{"compound": "monoclinic Hf2RuPdP2", "space_group": "Cm, #8", "method": "HSE06 hybrid DFT", "density [g/cm3]": 9.969, "mean nearest-neighbour (NN) spacing [Å]": 2.528}
{"compound": "orthorhombic Mg2Hg3SeSTe3", "space_group": "C2221, #20", "method": "r2SCAN meta-GGA", "density [g/cm3]": 6.014, "mean nearest-neighbour (NN) spacing [Å]": 2.699, "lattice parameter along the a axis [Å]": 6.367, "b lattice parameter [Å]": 31.17, "c-axis length [Å]": 6.368, "average distance from the Hg site to its 4 nearest neighbors [Å]": 2.712}
{"compound": "monoclinic CrRh2", "space_group": "Cm, #8", "method": "DFT (PBEsol)", "density [g/cm3]": 11.17, "mean nearest-neighbour (NN) spacing [Å]": 2.538, "lattice parameter along the a axis [Å]": 9.580, "b lattice parameter [Å]": 2.649, "c-axis length [Å]": 6.219, "angle between the a and c axes of the conventional cell [degrees]": 103.8}
{"compound": "monoclinic Sr2MgPb3", "space_group": "Cm, #8", "method": "r2SCAN meta-GGA", "density [g/cm3]": 6.984, "mean nearest-neighbour (NN) spacing [Å]": 3.143, "lattice parameter along the a axis [Å]": 12.09, "b lattice parameter [Å]": 4.929, "c-axis length [Å]": 8.099, "angle between the a and c axes of the conventional cell [degrees]": 126.0}
{"compound": "monoclinic LaCu2BiS4", "space_group": "P2/m, #10", "method": "r2SCAN meta-GGA", "density [g/cm3]": 5.964, "mean nearest-neighbour (NN) spacing [Å]": 2.587, "lattice parameter along the a axis [Å]": 6.647, "b lattice parameter [Å]": 3.869, "c-axis length [Å]": 7.306, "angle between the a and c axes of the conventional cell [degrees]": 116.6}
{"compound": "Ga2SnGeSb2Te8", "space_group": "Pm", "method": "r2SCAN+rVV10", "density [g/cm3]": 6.296, "mean nearest-neighbour (NN) spacing [Å]": 2.864, "lattice parameter along the a axis [Å]": 7.422, "b lattice parameter [Å]": 4.144, "c-axis length [Å]": 14.03, "angle between the a and c axes of the conventional cell [degrees]": 102.9}
{"compound": "tetragonal NaSr3Pd", "space_group": "I4mm, #107", "method": "r2SCAN meta-GGA", "density [g/cm3]": 2.979, "mean nearest-neighbour (NN) spacing [Å]": 2.971, "lattice parameter along the a axis [Å]": 5.993, "c-axis length [Å]": 12.18, "average distance from the Na site to its first coordination shell [Å]": 2.936}
{"compound": "rhombohedral lanthanum yttrium oxide", "space_group": "R-3, #148", "system": "R-3 order with 50% unlike pairs", "method": "HSE06 hybrid DFT", "density [g/cm3]": 5.739, "mean nearest-neighbour (NN) spacing [Å]": 2.306, "lattice parameter along the a axis [Å]": 5.991, "c-axis length [Å]": 30.81}
{"compound": "monoclinic ZnHgAs2P2", "space_group": "C2, #5", "system": "C2 order with 83% unlike pairs", "method": "DFT (PBEsol)", "density [g/cm3]": 6.180, "mean nearest-neighbour (NN) spacing [Å]": 2.379, "lattice parameter along the a axis [Å]": 9.024, "b lattice parameter [Å]": 7.338, "c-axis length [Å]": 8.892, "angle between the a and c axes of the conventional cell [degrees]": 119.3}
{"compound": "Nb7Si", "space_group": "I4/mmm", "method": "r2SCAN meta-GGA", "density [g/cm3]": 8.097, "mean nearest-neighbour (NN) spacing [Å]": 2.818, "lattice parameter along the a axis [Å]": 4.639, "c-axis length [Å]": 12.93, "average distance from the Nb site to its 8 nearest neighbors [Å]": 2.827}
{"compound": "tetragonal Sr2ZnAg4Ga3", "space_group": "P-4m2, #115", "method": "r2SCAN meta-GGA", "density [g/cm3]": 6.722, "mean nearest-neighbour (NN) spacing [Å]": 2.791, "lattice parameter along the a axis [Å]": 4.456, "c-axis length [Å]": 10.97, "average distance from the Zn site to its 4 nearest neighbors [Å]": 2.651}
{"compound": "rhombohedral Lu3O", "space_group": "R-3c, #167", "method": "r2SCAN meta-GGA", "density [g/cm3]": 10.68, "mean nearest-neighbour (NN) spacing [Å]": 2.380, "lattice parameter along the a axis [Å]": 5.981, "c-axis length [Å]": 16.29, "average distance from the Lu site to its 2 nearest neighbors [Å]": 2.380}